Simulation summary

MACE-MPA-0 (machine-learned potential) run on monoclinic Mn3Cu5 in P2/m finished: elastic Debye temperature = 353.1 K
DFT (PBEsol) run on LaPtAl in C2/m finished: formation energy = -0.92 eV/atom